DFT results

- entrance-channel complex of the gas-phase Hf(CH$_3$)$_3$I + Al(CH$_3$)$_3$ → Hf(CH$_3$)$_4$ + Al(CH$_3$)$_2$I exchange reaction, singlet state: ωB97X-D3(BJ) order of the additional carbon-aluminum bond between the two reacting species from Mayer analysis 0.73, Σq_Hirshfeld (atoms of reactant 1) -0.07 e